DFT-HSE06 run on cubic B12 Ca1 Sn1 in Fm-3m, N_B center, 1/48 substitution finished: theoretical largest gap near E_F = 0.376 eV, theoretical highest occupied to lowest unoccupied eigenvalue gap = 0.000 eV